{"formula": "α-Al2O3", "sg": "R-3c", "case": "Ru on Al's site, charge -2, spin 1/2, about C1 symmetry, nucleus: Ru with 6 O at 2.10 to 2.30 Å, part of the defect and with the most spin", "xc": "DD-PBE0 on HSE06 geometries", "remark": "not checked against measurements; this charge is never the stable one", "quadrupole coupling eQVzz/h of ¹⁰¹Ru [MHz]": -153}